Simulation summary

Pb2ZrO5 (P21) | r2SCAN+rVV10 | formation energy from the elements -2.1 eV atom⁻¹
YPtTiTe5 (P4/nmm) | r2SCAN+rVV10 | formation energy from the elements -0.7 eV atom⁻¹
MgZnSe2 (I-42d) | HSE06 | formation energy from the elements -1.1 eV atom⁻¹
NiCoSnO5 (P-1) | r2SCAN+U+rVV10 | formation energy from the elements -1.4 eV atom⁻¹
germanium diselenide (P42/nmc), non-spin-polarized | r2SCAN+rVV10 | formation energy from the elements -0.3 eV atom⁻¹; vs experimental value: GeSe2 (phase not stated): formation enthalpy -93.2 kJ/mol (298.15 K)
Cr5Co11Ga8 (P-42m) | r2SCAN | formation energy from the elements -0.1 eV atom⁻¹
Ta2MnNi6Ga3 (I4/mmm) | r2SCAN | formation energy from the elements -0.4 eV atom⁻¹
post-perovskite magnesium metagermanate (Cmcm) | r2SCAN | formation energy from the elements -2.2 eV atom⁻¹; vs experimental value: MgGeO3 (phase not stated): formation enthalpy -1208.3 kJ/mol (298 K)